Simulation summary

Q: What does DFT-r2SCAN give for orthorhombic Tb2Ni2Zn intermetallic (space group Immm)?
A: The crystallographic density Dx is 9.16 g/cm³, the energy relative to competing phases is -14 meV per atom and the total DOS at the Fermi energy is 0.57 per eV per atom.

Task: estimate the r2SCAN+U result for orthorhombic YMn2O5 (yttrium manganese oxide) (space group Pbam).
Answer: crystallographic density Dx 5.28 g/cm³ and energy relative to competing phases -46 meV per atom